formula	space group	theory	remark	energy of mixing from CaGe2P2 and CaSn2P2 in the R-3m structure [meV/atom]
monoclinic Ca₃Sn₅GeP₆	Cm, monoclinic	DFT-LDA	doubtful: it includes the strain energy of another functional's geometry	5.552
rhombohedral CaSnGeP₂	R3m, rhombohedral	PET-OMat-S (machine-learned potential)	doubtful: it includes the strain energy of another functional's geometry	6.378